Calculated properties

| compound | symmetry | case | functional | mean density of states in a window of roughly ±0.4 eV centred on EF [states/eV per atom] |
|---|---|---|---|---|
| BaIrCu | C2/m | La substituting for Ba, 1 in 12 | HSE06 | 0.289 |